| crystal | space group | method | calculated extent of unoccupied surface states into the band gap [eV] | calculated intrusion of filled surface bands into the bulk gap [eV] | calculated energy range of the band gap covered by surface states [eV] |
|---|---|---|---|---|---|
| Cu2ZnSiS4 | Pmn21 | a search for surface states (r²SCAN) | 0.00 | 0.00 | 0.00 |
| CdAl4As4S | R3m | a search for surface states (r²SCAN) | 0.47 | 0.00 | 0.47 |